We ran HSE12s on ordered Sn0.6Si0.4 (Imm2) (+1% uniaxial strain along [010], other dimensions held) and found that its strain energy per atom is 1.021 meV atom⁻¹ and its uniaxial tensile stress (negative in compression) is 1.158 GPa.
We ran DFT (r2SCAN) on Pb9Te2Se (C2/m) and found that its average distance from the Pb site to its first coordination shell is 3.564 Å.